DFT results

| crystal | space group | system | theory | remark | result |
|---|---|---|---|---|---|
| Sr2CaAg3(10-10) surface | P-3m1, #164 | thickness t = 4.6 Å | DFT (r2SCAN) | - | average distance from each atom to its closest neighbor 3.062 Å; height difference between the highest and lowest nuclei in the film 3.749 Å; shortest interatomic distance d_min 2.907 Å |
| Sr6CSeCl6 | P4/mmm, #123 | neutral Cl vacancy (V_Cl) (site 1 of 3), calculated in a cell of 28 atoms | DFT (r2SCAN) | - | average displacement of first-nearest-neighbor atoms away from the defect site -0.030 Å; largest displacement magnitude among host-lattice atoms 0.071 Å |
| Ta2TiC3 | Pmmm, #47 | neutral Ta-on-Ti antisite (Ta_Ti), calculated in a cell of 48 atoms | DFT (r2SCAN) | - | average displacement of first-nearest-neighbor atoms away from the defect site 0.013 Å; largest displacement magnitude among host-lattice atoms 0.021 Å |
| CuNbO3 | P-1 | (010) surface, 9.0 Å film | HISS | doubtful: it includes the strain energy of another functional's geometry | surface energy σ 0.63 J/m² |
| MgCuVO4 | Cmcm, #63 | Zr substituting for vanadium (Zr_V), 1 in every 4 substituted | hybrid DFT (HSE06) | - | calculated maximum bandgap in the neighbourhood of the Fermi energy 1.480 eV; calculated HOMO-LUMO gap 0.000 eV; cell spin magnetic moment 1 Bohr magnetons; highest spin magnetic moment among all atomic sites 0.396 Bohr magnetons |
| AcFBrI | R3m, #160 | - | rVV10 | - | electron band mass 0.63 m_0 |
| Ba3SnN | P63/mmc, #194 | - | PET-OMAD-S (machine-learned potential) | - | bulk modulus 21 GPa |
| zircon-type scandium vanadate | I41/amd, #141 | Au substituting for Sc (Au_Sc), 1 in every 6 substituted | DFT (PBEsol) | - | energy of substitution 11.07 eV |
| SrMg4(1 1 0) surface | I4/m, #87 | thickness t = 5.1 Å | DFT (r2SCAN) | - | surface energy σ 0.65 J/m² |
| hexagonal YH3O3 | P63/m | - | DFT (LDA) | - | calculated direct band gap 3.585 eV |
| SrPtPoO6 | P312, #149 | neutral Po self-interstitial (Po_i), calculated in a cell of 27 atoms | DFT (LDA) | - | calculated maximum bandgap in the neighbourhood of the Fermi energy 0.463 eV; calculated HOMO-LUMO gap 0.463 eV |
| Au3Cu | Pm-3m | W substituting for Au, 1 in 24 | DFT (r2SCAN) | - | energy of substitution 2.39 eV |